Calculated properties

C1 In1 Ta3 (Cmcm, orthorhombic) / DFT (PBEsol) / atomic volume 15.8 Å³ per atom